monoclinic Ca₃Tl₃Se₂SCl₃ (space group Cm) was studied in GLLB-SC, where its theoretical E_gap equals 4.3 eV.